Computed values

compound; system; theory; remark; bonded C–H distance [Å]; r(C-C) [Å]; bonded C–Hf distance [Å]; vertical position with respect to the top non-H surface atom prior to adsorption [Å]
am-SiO2 with a surface OH concentration of 4.1 per nm²; "C atom (in a molecule with no bond to the surface; bonded to H, 2 C and Hf; one of 10 alike) of intact adsorbed HfCp2Me2, coverage 0.69 per nm²"; r²SCAN+rVV10; "one small patch, and a learned potential made the glass; the surface is metastable, as it has a lower form"; 1.08; 1.41; 2.52; 2.6